r²SCAN-D4//ωB97X-D3(BJ) predicts that the H⁻ + Mn channel in DEA to gaseous MnH (remark: not checked against measurements; a ground state's spin is unsure) has a thermochemical reaction threshold ΔE(0 K) of 1.35 eV.

r²SCAN-D4//ωB97X-D3(BJ) predicts that the gas-phase ion-pair formation e⁻ + TeH(NHMe) → TeH⁻ + NHMe⁺ (rearranged) + e⁻ (remark: not checked against measurements) has a thermochemical reaction threshold ΔE(0 K) of 5.89 eV.